Calculated properties

compound, symmetry, system, functional, remark, lowest eigenvalue of the saddle-point elastic dipole tensor relative to the orientation-averaged ground state (positive for lattice expansion) [eV], "middle eigenvalue of ΔP = P_saddle − ⟨P_ground state⟩, with ⟨ ⟩ the average over orientations (positive for lattice expansion) [eV]", largest eigenvalue of ΔPij = Pij(saddle) − ⟨Pij(ground state)⟩ averaged over orientations (positive for lattice expansion) [eV]
4H-SiC, P63mc, "Al migration by the interstitial mechanism, path: the lowest for long-range travel within one plane, charge +3", DFT (r2SCAN), not checked against measurements, -6.5, 0.4, 12.1
cubic BAs, "F-43m, #216", "Na_{i} diffusion, path: the lowest for long-range travel, charge +1", DFT (r2SCAN), not checked against measurements, -9.2, 9.1, 9.1
diamond (C), -, "Ge_{i} diffusion, path: the lowest for long-range travel, charge +2", DFT (r2SCAN), a rival form or path lies close; this method missed its lab check, -37.3, -3.2, 35.3
corundum (Al2O3), -, "Zn_{i} diffusion, path: the lowest for long-range travel, charge +2", hybrid DFT (HSE06), a rival form or path lies close; not checked against measurements, 0.4, 9.2, 33.8
bixbyite In2O3, "Ia-3, #206", "Ga–vacancy pair moving on the In sublattice, path: the lowest for long-range travel, charge -3", DFT (r2SCAN), a rival form or path lies close; not checked against measurements, -9.0, 0.7, 7.6
fcc Ir, "Fm-3m, #225", "Pt–vacancy pair moving on the Ir sublattice, path: the lowest for long-range travel", DFT (r2SCAN), the same calculation in PBEsol missed its lab check, -1.4, 6.3, 20.6
Rh, "Fm-3m, #225", "Cu–vacancy pair moving on the Rh sublattice, path: the lowest for long-range travel", DFT-PBEsol, a rival form or path lies close; this method missed its lab check, -0.6, 0.2, 11.2
diamond-cubic Ge, "Fd-3m, #227", "Ti_{i} diffusion, path: the lowest for long-range travel, charge +1", DFT (r2SCAN), this method missed its lab check, 2.5, 5.2, 7.1
Si-I, -, "C–vacancy pair moving on the Si sublattice, path: the lowest for long-range travel, charge 0", hybrid DFT (HSE06), a change of spin could lower the barrier; a rival form or path lies close; the same calculation in r2SCAN missed its lab check, -5.3, -3.2, 14.0
wurtzite GaN, -, "Zr_{i} diffusion, path: the lowest for long-range travel within one plane, charge +2", DFT-PBEsol, a rival form or path lies close; not checked against measurements, -5.6, 0.5, 4.8
fluorite-type CoSi2, Fm-3m, "Cu migration by the vacancy mechanism, path: the lowest for long-range travel, on Co's site, paired with a vacancy of Co", DFT-PBEsol, a rival form or path lies close; not checked against measurements, 2.1, 5.9, 6.9
HfO2, Pca21, "P migration by the interstitial mechanism, path: the lowest for long-range travel along one line, charge -1", DFT-PBEsol, a rival form or path lies close; not checked against measurements, -19.5, -1.6, 12.1
zinc-blende SiGe, F-43m, "Au migration by the interstitial mechanism, an ordered alloy, path: the lowest for long-range travel, charge -1", DFT-PBEsol, a rival form or path lies close; not checked against measurements, -10.5, 5.4, 5.4
α-CaF2, -, "Cl–vacancy pair moving on the F sublattice, path: the lowest for long-range travel, charge +1", hybrid DFT (HSE06), not checked against measurements, -0.7, 0.9, 6.2
fluorite-type NiSi2, -, "F_{i} diffusion, path: the lowest for long-range travel", DFT (r2SCAN), not checked against measurements, -3.4, 9.4, 14.9
Si2N2O, Cmc21, "La migration by the interstitial mechanism, path: the lowest for long-range travel along one line, charge +3", hybrid DFT (HSE06), not checked against measurements, -9.3, -0.7, 10.4